HSE06 predicts that Al2InGa (P4/mmm) has a computed band gap of 0.00 eV.
r²SCANh+SOC gives AgZnSbO4 (I-4) a computed band gap of 1.54 eV.